HSE12s run on C14 Laves phase TaCo2 (remark: doubtful: the run may have ended in a false, metastable or unconverged electronic or spin state) finished: density of electronic states g(E) within roughly 0.4 eV on either side of the Fermi level = 0.368 states/eV per atom, DOS spin polarization near EF = 21.95 %, highest spin magnetic moment among all atomic sites = 2.327 μB
r2SCAN run on Ta3Mo2 (No. 139) finished: calculated electronic band gap = 0.00 eV
PBEsol run on A15 V3Au (Pm-3n), Lu substituting for Au, 12.5% Lu finished: density of electronic states g(E) within roughly 0.4 eV on either side of the Fermi level = 1.354 states/eV per atom
r2SCAN run on SrMgAg2Ga2 (P-3m1), (10-10) surface, 11.6 Å film finished: γ_surf = 1.07 J m⁻²
optB88-vdW run on Ti4IrRh (P4/mmm), (101) surface, 11.6 Å film (remark: doubtful: it includes the strain energy of another functional's geometry) finished: γ_surf = 2.65 J m⁻²
PBEsol+SOC run on ZrMoO4 (Cmmm), (100) surface, 6.7 Å film finished: density of electronic states g(E) within roughly 0.2 eV on either side of the Fermi level = 0.376 states/eV per atom, highest spin magnetic moment among all atomic sites = 1.639 μB, maximum magnitude of the site-projected orbital moment = 0.064 μB
DSH run on magnesium telluride (No. 166), Bi on the Te site (Bi(Te)), 1-in-14 replacement finished: calculated largest Eg near the Fermi energy = 1.562 eV, calculated occupied-unoccupied gap = 1.496 eV, total magnetic moment per cell = 1 μB, highest spin magnetic moment among all atomic sites = 0.317 μB; vs experiment: undoped MgTe (phase not stated): band gap 3.5 eV (approximate value)
HSE06 run on Ti7CuAl6 (No. 10), Mg on the Ti site (Mg(Ti)) (site 2 of 4), 1-in-14 replacement (remark: doubtful: it includes the strain energy of another functional's geometry) finished: energy of substitution = 0.92 eV
LDA run on titanium aluminide (No. 166) (remark: doubtful: it includes the strain energy of another functional's geometry) finished: formation energy per atom = -0.09 eV atom⁻¹; vs experiment: TiAl (P4/mmm): formation enthalpy -17.4 kcal/mol, or -0.377 eV/atom (298 K)
r2SCAN run on (10-10) FeAl6Ge2 surface (No. 189), 17.5 Å thick film finished: calculated electronic band gap = 0.00 eV
HSE06 run on δ-AuSn (No. 194), Mo on the Au site (Mo(Au)), 1-in-16 replacement finished: density of electronic states g(E) within roughly 0.4 eV on either side of the Fermi level = 0.375 states/eV per atom
r2SCAN+SOC run on (110) MgAgSn surface (No. 139), 4.5 Å thick film finished: density of electronic states g(E) within roughly 0.2 eV on either side of the Fermi level = 0.254 states/eV per atom
PBEsol run on Ta4Ir (No. 87) finished: formation energy per atom = -0.30 eV atom⁻¹
r2SCAN run on La2PtGe3 (No. 25), K on the La site (K(La)) (next to 8 Ge and 4 Pt), 1-in-8 replacement finished: length of lattice vector a = 4.366 angstrom, cell parameter along the b axis = 4.407 angstrom, unit-cell edge length c = 7.333 angstrom, average nearest-neighbor distance at the 12-coordinate dopant site = 3.357 angstrom, change in average atomic volume = 0.918 %
HSE06 run on SrLa2S2F4 (No. 139), Bi on the S site (Bi(S)), 1-in-8 replacement finished: calculated largest Eg near the Fermi energy = 0.929 eV, calculated occupied-unoccupied gap = 0.929 eV, total magnetic moment per cell = 1 μB, highest spin magnetic moment among all atomic sites = 0.431 μB
HSE06 run on ZrNb3N4 (No. 187) finished: calculated electronic band gap = 0.00 eV
HISS run on (11-20) ZrFeSb surface (No. 186), 10.8 Å thick film (remark: doubtful: it includes the strain energy of another functional's geometry) finished: γ_surf = 1.13 J m⁻²
rSCAN run on Hf2IrAl3 (No. 166), neutral Hf vacancy (V(Hf)), vs. pure elements, 24 atoms/cell (remark: doubtful: it includes the strain energy of another functional's geometry) finished: E_form = 3.17 eV
PET-OMat-S (machine-learned potential) run on PdPtS4 (No. 43) finished: volume per atom = 18.0 Å³/atom
LDA run on W3MoSSe7 (No. 6), As on the Se site (As(Se)) (site 6 of 7), 1-in-14 replacement finished: calculated largest Eg near the Fermi energy = 0.785 eV, calculated occupied-unoccupied gap = 0.000 eV
r2SCAN run on HfZrSbAs (No. 164), Zn on the As site (Zn(As)) (next to 6 Zr), 1-in-8 replacement finished: length of lattice vector a = 3.913 angstrom, unit-cell edge length c = 13.30 angstrom, average nearest-neighbor distance at the 6-coordinate dopant site = 2.696 angstrom, change in average atomic volume = 0.073 %
HSE06 run on (11-20) Cs2TcF6 surface (No. 164), 9.3 Å thick film (remark: doubtful: the average over energy may be far from the value at the Fermi level itself, and can even change the other way) finished: density of electronic states g(E) within roughly 0.2 eV on either side of the Fermi level = 0.611 states/eV per atom
HSE06 run on ScAuAg, thin (100)-oriented layer, thickness ≈ 9 Å, Cu substituted for the outermost Ag finished: WF = 3.82 eV
HSE06 run on In5GaP2As4 (No. 156), neutral As-on-P antisite (As(P)) (next to 3 Ga and 1 In), vs. pure elements, 48 atoms/cell (remark: doubtful: it includes the strain energy of another functional's geometry) finished: E_form = -0.20 eV
r2SCAN run on (100) La4In2O surface (No. 139), 7.3 Å thick film finished: density of electronic states g(E) within roughly 0.2 eV on either side of the Fermi level = 1.241 states/eV per atom
TPSSh run on TiSn3S6Se2 (No. 156) finished: calculated largest Eg near the Fermi energy = 0.984 eV, calculated occupied-unoccupied gap = 0.984 eV
SevenNet-l3i5 (machine-learned potential) run on ZrTiMo2C4 (No. 12) finished: bulk modulus K = 261 GPa
HISS+SOC run on Pd2AuCuSn4, thin (10-10)-oriented layer, ~11 Å thick finished: density of electronic states g(E) within roughly 0.2 eV on either side of the Fermi level = 0.403 states/eV per atom
EAM (force field) run on Ag3Al5 (No. 8) finished: bulk modulus K = 99 GPa
r2SCAN+rVV10 run on CsIBrF (No. 139) finished: energy relative to the composition-weighted average of CsI2F and CsBr2F in their P4/mmm forms = -14.35 meV atom⁻¹
PBEsol run on Ni8N (No. 225) (remark: without LO-TO splitting) finished: highest phonon wavenumber at q = 0 (without LO–TO splitting) = 619 cm⁻¹
r2SCAN run on (010) MgMnZn6 surface (No. 38), 8.3 Å thick film (remark: doubtful) finished: WF = 3.93 eV